Simulation summary

Q: What does r2SCAN+rVV10 give for Ca5Ga2Bi6 (Pbam)?
A: The bulk modulus is 38 GPa.

Q: What does r2SCAN+rVV10 give for PtBa (P6_3/mmc, hexagonal)?
A: The bulk modulus is 58 GPa.